Computed values

formula & symmetry & system & method & remark & result \\
\hline
Na7Dy3Cl16 & P-1 & - & r2SCAN+rVV10 & - & heat of formation -2.4 eV/atom \\
silver aluminum sulfide (AgAlS$_2$) & No. 156 & (01$\bar{1}$1) surface & r2SCAN+rVV10 & perhaps lowered by a distortion & γ$_{surf}$ 0.6 J/m2 \\
TlAlO2 & C2221 & - & HSE06 & - & net magnetic moment μ 0.0 μ_B/atom \\
Y2Ru2Al & Immm & (112) surface & r²SCAN & - & γ$_{surf}$ 1.4 J/m2 \\
ScAlCO & P63mc & - & r²SCAN & - & heat of formation -1.9 eV/atom \\
AgYbO$_2$ & No. 166 & - & r²SCAN & - & elongation of the Wulff shape 1.4; equilibrium morphology flatness 1; Wulff area fraction of the main facet family 78 %; Wulff-shape surface energy Σγ_hkl A$_{hkl}$/ΣA_hkl 0.87 J/m2; 5 nm particle formation energy -2.119 eV/atom; particle sphericity from the Wulff construction 0.85 \\
La3Mg4Ge4 & Immm & (011) surface & r²SCAN & - & γ$_{surf}$ 0.8 J/m2 \\
InP/Ge heterojunction with cation–Ge interface bonds, Sn–Al pairs and +1.8% strain in the Ge & - & - & VASP (LAK) & positive if it keeps its carrier in the second material & valence-band offset ΔE$_v$ 1.15 eV; ΔE$_c$ 0.167 eV \\
SrHgO2 & R-3m & - & r²SCAN & - & ε$_∞$ (r2SCAN) 3.55 \\
Nb3Ru & Pm-3n & - & r²SCAN & - & volume per atom 17 A^3/atom \\
defect chalcopyrite zinc aluminum telluride & - & - & HSE06 & - & calculated lowest direct bandgap 2.53 eV \\
W$_2$ScB$_4$ & No. 71 & - & r²SCAN & - & heat of formation -0.7 eV/atom \\
TaAg$_3$S$_4$ & No. 215 & - & the study of doping limits (r2SCAN+rVV10, against HSE06's band edges) & - & p-type Fermi-level pinning energy above the valence-band maximum 0.10 eV; n-type Fermi-level pinning position below the conduction band edge 1.10 eV; lesser of the p-type doping limit above E$_V$ and the n-type doping limit below E$_C$ 0.10 eV \\
Al$_4$ThC$_4$ & No. 87 & - & r2SCAN+rVV10 & - & heat of formation -0.3 eV/atom \\
cadmium ejected from its lattice site in GaAs under an applied strain of −2% & - & - & PBEsol with the dimer method & - & return barrier 0.362 eV \\
KBaAg5Al5 & Amm2 & (011) surface & RPBE & - & dissociation barrier of adsorbed NH$_3$ (RPBE) 1.16 eV; RPBE activation energy for NH$_3$ dissociation from the gas phase 0.85 eV; dissociative chemisorption energy of NH$_3$ with fragments on neighbouring sites at the RPBE level -0.45 eV; transition-state energy E$_{TS}$ for dissociative adsorption of NH$_3$ with the RPBE functional 0.85 eV; adsorption energy of intact NH$_3$ (RPBE) -0.31 eV \\
cation-first AlInP$_2$/GaInAs$_2$ interface with GaInAs$_2$ under −1% strain & - & - & PBEsol & - & magnitude of the barrier strain 2.48 % \\
CuBaN (100) surface & No. 63 & - & r2SCAN+rVV10 & - & WF 2.5 eV \\
TiScNaO$_4$ & No. 62 & - & HSE06 & - & calculated electronic band gap 4.1 eV \\
SnTiIr$_2$ & No. 225 & - & r²SCAN & - & net magnetic moment μ 0.5 μ_B/atom \\
NiCuBa$_2$N$_2$ (100) surface & No. 11 & - & r²SCAN & - & γ$_{surf}$ 0.5 J/m2 \\
B(C(F)F)Cl$_2$ (reaction temp. 100 deg C) & - & - & PySCF (B3LYP, small basis) & - & TS energy on the oxide surface 0.23 eV; reaction energy E$_{rxn}$ on the oxide substrate -0.53 eV; log10 of the selectivity ratio in favor of oxide -3.22 \\
DyBi3O6 & R-3 & - & r²SCAN & 4f moments left out & net magnetic moment μ 0.0 μ_B/atom \\
Ni3VS4 & P-43m & - & PBE & - & net magnetic moment μ 0.3 μ_B/atom \\
Si$_7$P$_6$S$_2$ & No. 10 & - & r²SCAN & - & net magnetic moment μ 0.0 μ_B/atom \\
Zr$_4$CsN$_5$ & No. 186 & - & the learned potential PET-MAD, at its own relaxed structure and not DFT's & - & equilibrium volume predicted by a machine-learned interatomic potential 14.28 A^3/atom; E$_f$ (MLIP energies, MLIP-relaxed geometries) -1.617 eV/atom; MLIP energy above competing phases (MLIP-relaxed structures) 61 meV per atom \\
NiTh$_2$ (110) surface & No. 140 & no spin & PBE & - & γ$_{surf}$ 1.4 J/m2 \\
PbPtLa & No. 189 & - & r2SCAN+rVV10 & - & heat of formation -1.0 eV/atom \\
B-type NiSi$_2$/Si (1/3 As in plane 2, doping 1.95 × 10²⁰ cm⁻³) & - & - & our DFT code (PBE) & - & n-type SBH -0.142 eV; work of separation 2.06 J/m2; depth of the electron chemical potential in the slab's own bands 0.14 eV; decimal logarithm of the specific contact resistivity ρ$_c$ on the p-doped semiconductor -7.70 Ω cm² \\
SiMe3(NHMe), 180 °C & - & - & our DFT code (PBE-D3) & - & TS energy on the oxide surface 0.29 eV; reaction energy E$_{rxn}$ on the oxide substrate -0.71 eV; log10 of the selectivity ratio in favor of oxide 9.07 \\
KRh2Ge2 & I4/mmm & (001) surface & r²SCAN & - & γ$_{surf}$ 0.4 J/m2 \\
Li$_5$RbO$_3$ & No. 123 & - & PBE & - & heat of formation -1.6 eV/atom \\